First-principles data

formula	space group	case	lab value	method	remark	result
PbCdSnTe3	P3m1	+1.2% biaxial strain in the (0001) plane	-	vdW-DF3-opt2	-	mean atomic volume 31.6 Å^3/atom
quaternary Heusler AlCoFeTi	-	-	-	r²SCAN	-	isotropic shear modulus μ (Hill approximation) 148.5 GPa; aggregate Young's modulus Y (VRH) 359.4 GPa; elastic modulus C<sub>11</sub> 405.6 GPa; elastic modulus C<sub>12</sub> 107.4 GPa; elastic modulus C<sub>44</sub> 148.1 GPa
Cs2PbF6	Fm-3m	-	-	evGW@r2SCAN	-	theoretical bandgap 8.66 eV
PtPd<sub>5</sub>	P-62m, no. 189	-	-	EAM (force field)	without LO-TO splitting	ω<sub>max</sub>(Γ) 204 cm^-1
TiTa<sub>4</sub>Hf<sub>3</sub>Si<sub>4</sub>	Amm2, no. 38	+1% isotropic strain within the (001) plane	-	r²SCAN	-	unit-cell edge length a 5.170 Å; b-axis lattice constant 8.942 Å; c 8.832 Å; density ρ 11.55 g/cc; ⟨d<sub>NN</sub>⟩ 2.628 Å; shortest Ta–neighbor distance in the first coordination shell 2.659 Å
Zn<sub>8</sub>SSe<sub>7</sub>	P3m1, no. 156	-	-	HSE	-	theoretical smallest valence-to-conduction band gap at the same k-point 2.427 eV; harmonic average of the effective mass of holes over crystal directions 0.385 m_0
ZnSrF<sub>4</sub>	I4<sub>1</sub>/a, no. 88	+1% isotropic strain within the (100) plane	unstrained ZnSrF4 (I41/a): refractive index = 1.455 (at 589 nm, mean index of uniaxial crystal)	HSE	-	optical absorption threshold at 10 per micron 8.417 eV; reflectivity R(λ = 589 nm) 3.161 %; index of refraction at 589 nm 1.433; imaginary refractive index (589 nm) 0.000; index of refraction at 193 nm 1.520; imaginary refractive index (193 nm) 0.000
Li<sub>2</sub>BaO<sub>2</sub>	I4<sub>1</sub>/amd, no. 141	-	-	r²SCAN	-	harmonic average of the effective mass of holes over crystal directions 1.155 m_0
Cd<sub>5</sub>Ni<sub>2</sub>Zr	I4/mmm, no. 139	-	-	GGA-PBEsol	-	mean atomic volume 17.4 Å^3/atom
AlCo<sub>2</sub>Ta<sub>2</sub>	P4/mbm, no. 127	-	-	MACE-MPA-0 (machine-learned potential)	-	formation enthalpy -0.30 eV per atom
Ta4IrAu3Al4	Amm2	at 10 GPa	-	r²SCAN	-	unit-cell edge length a 8.013 Å; b-axis lattice constant 5.219 Å; c 8.886 Å; density ρ 14.43 g/cc; ⟨d<sub>NN</sub>⟩ 2.612 Å; mean first-shell distance at the Au site 2.720 Å
HfGe2Si3N8	Cc	-	-	GGA-PBEsol	-	electron effective mass 0.42 m_0
ReAg<sub>2</sub>F<sub>6</sub>	P-3m1, no. 164	-	-	LDA	-	maximum spin magnetic moment on a single atom 2.403 μB
W<sub>4</sub>VS<sub>6</sub>Se<sub>4</sub>	P3m1, no. 156	-	-	rVV10	-	N(E) within ~0.4 eV of E<sub>F</sub> 0.506 states/eV per atom; degree of spin polarisation around E<sub>F</sub> 2.91 %; maximum spin magnetic moment on a single atom 0.645 μB
AlB2-type BaGa2	P6/mmm	-	-	r²SCAN	-	mean atomic volume 28.9 Å^3/atom
Ta3WB3	R3m	-	-	GGA-PBEsol	-	formation enthalpy -0.42 eV per atom